Computed values

## SiSeS (P21/c)
r2SCAN+rVV10 results
volume: 24.6 Å³ per atom